DFT results

| compound | case | theory | C-H bond length in the transition state (breaking bond) [Å] | magnitude of the imaginary vibrational wavenumber at the saddle point, slab kept rigid [1/cm] | transition-state net Bader charge of the adsorbate [e] | ΔE_ZPE‡ for the forward reaction [eV] |
|---|---|---|---|---|---|---|
| *Rh(CH₂CHCH₂)(CO)₂ → *Rh(CH₂CHCH)(CO)₂ + *H on CH₂CHCH₂*-precovered Rh(111), 2.0 CH₂CHCH₂* nm⁻² | surface cell area 1.01 nm² | rev-vdW-DF2 | 1.54 | 785 | -0.60 | -0.23 |